First-principles data

ωB97X-D3(BJ) run on gas-phase proton-transfer reaction WCl₃I₃ + HI → WCl₂I₄ + HCl finished: W-I distance (new bond in the first product) = 2.60 Å, W-I Mayer bond order (new bond in the first product) = 1.25, Hirshfeld charge on the W in the first product = 0.37 e, H-Cl distance (new bond in the second product) = 1.28 Å, H-Cl Mayer bond order (new bond in the second product) = 0.99